Computed values

| Crystal | Symmetry | System | Theory | Density of states within about 0.2 eV of the Fermi energy [states/eV per atom] | Energy relative to the unstrained structure [meV atom⁻¹] | Mean in-plane stress σ_∥ (positive = tensile) [GPa] |
|---|---|---|---|---|---|---|
| Cr3Rh4 | I4/mmm, No. 139 | +3% biaxial strain in the (001) plane, other dimensions held | PBEsol | 1.117 | 41.05 | 16.14 |
| CHfRu3 | Pm-3m, No. 221 | +0.8% biaxial strain in the (110) plane | OFR2 | 0.292 | 2.798 | 4.365 |